DFT results

loss of one N atom from adsorbed HCN to the Ru(0001) surface, leaving CH* and N*; rev-vdW-DF2 (remark: not checked against measurements); reaction energy at infinite separation of the adsorbed species -1.10 eV
non-crystalline Si<sub>3</sub>N<sub>4</sub> with 4.3 surface NH<sub>2</sub> and 4.3 surface NH per square nanometer, reaction N-H* + HfCpCl3 → N-Hf(C5H5)Cl2* + HCl (HfCpCl3 = trichloro(cyclopentadienyl)hafnium) at a full inhibitor layer of acetylacetone (enol) (bound by Hacac + NH2* → C5H7O2* + NH3; 3.4 per nm²), less one molecule per cell,, 1.16 nm² supercell; optB88-vdW//r2SCAN+rVV10 (remark: not checked against measurements; its edge-sharing tetrahedra may be unusually reactive; one patch of a glass that a learned potential made; the separated products may be too high; the slab has a lower form); ΔE<sub>r</sub> for non-interacting reactants going to non-interacting products 1.20 eV
MoOCl<sub>3</sub>* dissociation to MoOCl<sub>2</sub>* and Cl* on Mo/Si-terminated t-MoSi<sub>2</sub>(110); rev-vdW-DF2 (remark: this method puts whole depositions too far uphill); reaction energy at infinite separation of the adsorbed species 0.10 eV
amidinate ligand loss from Al(N(CH<sub>3</sub>)<sub>2</sub>)2(Me-amd)* to give Al(N(CH<sub>3</sub>)<sub>2</sub>)2* and Me-amd* on Al/Sc-terminated Al<sub>3</sub>Sc(111), Me-amd: N,N'-dimethylacetamidinate; optB88-vdW//rev-vdW-DF2 (remark: this method puts whole depositions too far uphill); reaction energy at infinite separation of the adsorbed species -0.28 eV
reaction Al(CH3CH(CH2)CH3)2(acac)* → Al(CH3CH(CH2)CH3)2* + acac* on Al-terminated RuAl(100), acac: acetylacetonate; optB88-vdW//rev-vdW-DF2 (remark: this method puts whole depositions too far uphill); reaction energy at infinite separation of the adsorbed species 1.65 eV
the reaction CH3N(CH2)CH2CHN(CH2)CH3* → CH3NCH2CHN(CH2)CH3* + CH2* on Co/Si-terminated CoSi(100); rev-vdW-DF2 (remark: not checked against measurements); reaction energy at infinite separation of the adsorbed species -0.17 eV
amorphous Al2O3 with 7.2 OH per nm², reaction MoOF4 → MoOF3* + F* at a full inhibitor layer of (dimethylamino)trimethylsilane (bound by SiMe3(NMe2) + H* → SiC3H9* + C2H7N; 2.7 per nm²), less one molecule per cell,, 1.11 nm² cell; r2SCAN+rVV10 (remark: not checked against measurements; one patch of a glass that a learned potential made; the slab has a lower form); E(adsorbed products) − E(separated reactants) -1.09 eV
TiN (100), bare, reaction [CH3O]* + Ru(tmm)(CO)3 → [CH3O]Ru(tmm)(CO)2* + CO (Ru(tmm)(CO)3 = tricarbonyl(trimethylenemethane)ruthenium) at a full inhibitor layer of trimethoxy(propyl)silane (bound by Si(nPr)(OMe)3 → SiC5H13O2* + CH3O*; 1.7 per nm²), 1.78 nm² supercell; optB88-vdW//r2SCAN+rVV10 (remark: not checked against measurements; the separated products may be too high); ΔE<sub>r</sub> for non-interacting reactants going to non-interacting products 1.07 eV
otherwise H-passivated Si(001)-2×1 surface, reaction CH3* + H* → CH4(g) (recombinative desorption) at neighbouring atoms of two dimers in one row (Ge-CH3 and Ge-H), 2.36 nm² surface cell; RPBE//r2SCAN+rVV10 (remark: not checked against measurements; a state with two lone dangling bonds may have a lower, spin-polarized form); reaction energy with products at infinite separation 0.87 eV; reaction energy ΔE before by-product desorption, products adsorbed 0.96 eV; desorption energy of the gaseous product -0.09 eV
decomposition of adsorbed CO<sub>2</sub> to adsorbed CO and adsorbed O on the nitrogen-terminated (10-11) face of ε-TaN; RPBE//rev-vdW-DF2 (remark: not checked against measurements); reaction energy at infinite separation of the adsorbed species -0.87 eV
amorphous SiO<sub>2</sub> with 4.1 OH/nm², reaction [C4H10O3P]* + Ru(chd)(CO)3 → [C4H10O3P]Ru(chd)(CO)2* + CO (Ru(chd)(CO)3 = tricarbonyl(1,3-cyclohexadiene)ruthenium) at a full inhibitor layer of butylphosphonic acid (bound by BuPO3H2 + OH* → PC4H10O3* + H2O; 3.4 per nm²), less one molecule per cell,, 1.45 nm² supercell; r2SCAN+rVV10 (remark: not checked against measurements; one patch of a glass that a learned potential made; the slab has a lower form); E(adsorbed products) − E(separated reactants) 0.61 eV; ΔE<sub>r</sub> for non-interacting reactants going to non-interacting products 0.81 eV
WO<sub>2</sub>(C<sub>2</sub>H<sub>4</sub>)Cl(ads) → WO<sub>2</sub>Cl(ads) + C<sub>2</sub>H<sub>4</sub>(ads) on W(110); optB88-vdW//rev-vdW-DF2 (remark: this method puts whole depositions too far uphill); reaction energy at infinite separation of the adsorbed species -0.35 eV
the reaction cyclo[CH(SiCl2)CHCHCHCH]* → cyclo[CH(SiCl)CHCHCHCH]* + Cl* on Si-terminated TiSi(210) (axes b < c < a); r2SCAN+rVV10//rev-vdW-DF2 (remark: not checked against measurements); reaction energy at infinite separation of the adsorbed species -0.11 eV
Si(100)-(2×1):Cl with one Cl per dimer atom, etch step (*Si)2(*SiCl)Si• + FNO(g) → (*Si)2(*SiCl)SiF + NO(g) (the dangling bond taking F from FNO), 1.18 nm² surface cell; r2SCAN+rVV10 (remark: not checked against measurements); ΣE(isolated products) − ΣE(isolated reactants) -2.83 eV; adsorbed product complex energy with respect to the isolated reactants -2.94 eV; desorption energy of the gas-phase product 0.11 eV
cyclo[CCH<sub>2</sub>CH<sub>2</sub>CHCHCH<sub>2</sub>CH<sub>2</sub>CH]* + O* → cyclo[CCH<sub>2</sub>CH<sub>2</sub>CHCCH<sub>2</sub>CH<sub>2</sub>CH]* + OH* on Ir(111); r2SCAN+rVV10//rev-vdW-DF2 (remark: not checked against measurements); reaction energy at infinite separation of the adsorbed species -0.27 eV
reaction AlCpI2* → AlI2* + (Cp)* on Al-terminated Al3Ta(110); RPBE//rev-vdW-DF2 (remark: this method puts whole depositions too far uphill); reaction energy at infinite separation of the adsorbed species 0.04 eV
bare cobalt(0001), reaction Ru(tmm)(CO)3 → C7H5O3Ru* + H* (by C-H scission; Ru(tmm)(CO)3 = tricarbonyl(trimethylenemethane)ruthenium) at a full inhibitor layer of butanethiol (bound by BuSH → C4H9S* + ½ H2; 6.1 per nm²), less one molecule per cell,, 1.47 nm² supercell; r2SCAN+rVV10 (remark: not checked against measurements); E(adsorbed products) − E(separated reactants) 0.81 eV
surface reaction between MoCl<sub>4</sub>* and BH<sub>2</sub>* giving MoCl<sub>3</sub>* and BH<sub>2</sub>Cl* on molybdenum (111); optB88-vdW//rev-vdW-DF2 (remark: this method puts whole depositions too far uphill); reaction energy at infinite separation of the adsorbed species -0.96 eV
reaction Pt(CH3)2(cod)* → Pt(CH3)(cod)* + CH3* on Si-terminated PtSi(011) (axes b < a < c), cod: 1,5-cyclooctadiene; optB88-vdW//rev-vdW-DF2 (remark: this method puts whole depositions too far uphill); reaction energy at infinite separation of the adsorbed species -1.37 eV
HfO<sub>2</sub> glass, reaction Hf-O + NH3 → Hf-NH2 + H-O of one molecule with one Hf-O bond, lowest-lying among such bonds considered; r2SCAN on r2SCAN+rVV10 geometries (remark: the same calculation in r2SCAN+rVV10 missed its lab check on reaction energies; a learned potential made the glass; the search is unsure in glasses with a metal; the attacked bond doesn't fully break); ΔE<sub>rxn</sub> (vs. free molecule + empty glass, negative = favourable) -0.10 eV
loss of a C atom from CCCCC* to the Si-terminated TaSi<sub>2</sub>(10-12) surface, leaving CCCC* + C*; optB88-vdW//rev-vdW-DF2 (remark: not checked against measurements; the surface itself rearranges); reaction energy at infinite separation of the adsorbed species -0.47 eV
surface reaction AlI(ads) + H(ads) → Al(ads) + HI(ads) on Al/Co-terminated CoAl(110); rev-vdW-DF2 (remark: this method puts whole depositions too far uphill); reaction energy at infinite separation of the adsorbed species 2.10 eV
reaction Pt(MeCp)(CH3)2* → Pt(CH3)2* + (MeCp)* on Pt(111); RPBE//rev-vdW-DF2 (remark: this method puts whole depositions too far uphill); reaction energy at infinite separation of the adsorbed species -0.53 eV
CHOH(ads) → HCO(ads) + H(ads) on NiSi(010) (Ni/Si termination, b < a < c); optB88-vdW//rev-vdW-DF2 (remark: not checked against measurements); reaction energy at infinite separation of the adsorbed species -0.79 eV